## HfZrS3Te [P2/m], Nb substituting for Hf (4-fold site), 1 in 4
GGA-PBEsol results
remark: doubtful: it includes the strain energy of another functional's geometry
energy of substitution: 1.77 eV

## BeP<sub>2</sub> (001) [P4<sub>1</sub>2<sub>1</sub>2], film thickness 4.2 Å
MS2 results
calculated minimum vertical band gap: 2.174 eV

## Sc<sub>3</sub>Hf<sub>3</sub>MnTeSe [P-6]
r2SCAN+rVV10 results
remark: doubtful
E<sub>f</sub>: -0.68 eV per atom

## Ni5CuAl4 [P4/mmm], (110) surface, 6.1 Å film
HSE results
remark: doubtful: it includes the strain energy of another functional's geometry
specific surface energy: 1.73 J/m2

## Ni3Au4 [I4/mmm], Pd substituting for Au (13-fold site), 1 in 20
r²SCAN results
energy of substitution: -0.28 eV

## LaPdZn [P31m]
GGA-PBEsol results
DOS near E<sub>F</sub> (about ±0.4 eV): 0.667 states/eV per atom

## Ni4GeSi [P4mm]
r²SCAN results
a: 3.445 Å
c-axis length: 5.902 Å

## Nb2Au12ZnNi [I4/mmm]
optB88-vdW results
remark: doubtful: it includes the strain energy of another functional's geometry
enthalpy of mixing ΔH<sub>mix</sub> from the P4/mmm end members NbAu<sub>6</sub>Ni and NbAu<sub>6</sub>Zn: -0.680 meV/atom

## K<sub>4</sub>AgCl<sub>5</sub> [I4]
PET-OMAD-S (machine-learned potential) results
E<sub>f</sub>: -1.65 eV per atom

## Ni<sub>2</sub>AuIn<sub>4</sub> (10-11) [R-3m], film thickness 3.6 Å
LDA results
remark: doubtful
DOS near E<sub>F</sub> (about ±0.2 eV): 0.477 states/eV per atom

## Nb4TeS7 [P3m1]
vdW-DF3-opt2 results
remark: doubtful: it includes the strain energy of another functional's geometry
E<sub>f</sub>: -1.09 eV per atom

## BaPd2Au [R-3m], (11-20) surface, 9.2 Å film
PET-OMAD-S (machine-learned potential) results
specific surface energy: 0.93 J/m2

## InSiTe<sub>3</sub> [C2/m], freestanding sheet, thickness of 2 layers
LDA results
valence band maximum below the vacuum level: 5.40 eV

## InB<sub>4</sub>Sb<sub>5</sub> [Cm], neutral B vacancy (VB) (site 2 of 2), 30-atom supercell, referenced to the pure elements
r²SCAN results
defect formation enthalpy ΔH<sub>f</sub>: 0.47 eV

## PtNi2Cu3Al6 [I4mm]
PET-OMat-S (machine-learned potential) results
C<sub>44</sub>: 89.13 GPa
Poisson's ratio (Hill): 0.363

## CdZnPb<sub>2</sub>As<sub>4</sub> [I-4]
PET-MAD-S 1.6 (machine-learned potential) results
C<sub>44</sub>: 31.78 GPa
largest normal-mode wavenumber at the simulation cell's Brillouin-zone center: 224.8 cm⁻¹
Poisson's ratio (Hill): 0.306
longitudinal wave speed c<sub>L</sub> in a polycrystal: 3.568 km/s
polycrystalline shear wave velocity: 1.886 km/s
elastic Debye temperature θ<sub>D</sub>: 206.2 K

## Cs<sub>2</sub>WO<sub>2</sub>F<sub>4</sub> [C2/m]
r²SCAN results
mean atomic volume: 19.1 Å^3/atom

## 4Ha-NbSe<sub>2</sub>, P replacing Se (PSe) (site 1 of 4), 1 of 24 replaced
TM results
DOS near E<sub>F</sub> (about ±0.4 eV): 0.726 states/eV per atom

## Ca<sub>2</sub>LaY [P4mm]
PET-OMat-S (machine-learned potential) results
polycrystalline shear modulus in the Voigt-Reuss-Hill approximation: 10.66 GPa
VRH Young's modulus: 27.51 GPa
C<sub>11</sub>: 42.48 GPa
C<sub>12</sub>: 7.99 GPa
C<sub>13</sub>: 17.87 GPa
C<sub>33</sub>: 25.81 GPa

## HfZrAg [I4mm]
r²SCAN results
DOS near E<sub>F</sub> (about ±0.4 eV): 0.518 states/eV per atom

## Ti<sub>3</sub>Rh<sub>6</sub>SnGe<sub>2</sub> [Immm]
GGA-PBEsol results
bulk modulus B<sub>0</sub>: 218 GPa

## ScOBr [Pmmn], sheet, 2 layers
r2SCAN+D3(BJ)-ATM results
E<sub>vac</sub> − E<sub>CBM</sub>: 3.87 eV

## AsNbO<sub>4</sub> [P-1], neutral native Nb interstitial (Nb<sub>i</sub>), 36-atom supercell, referenced to the pure elements
HSE06+D3(BJ) results
remark: doubtful: it includes the strain energy of another functional's geometry
defect formation enthalpy ΔH<sub>f</sub>: 0.64 eV

## RbCaH<sub>6</sub>N<sub>3</sub> [C2/c], neutral N vacancy (VN) (4-fold site), 44-atom simulation cell
HSE results
calculated maximum bandgap in the neighbourhood of the Fermi energy: 3.629 eV
calculated HOMO-LUMO gap: 0.000 eV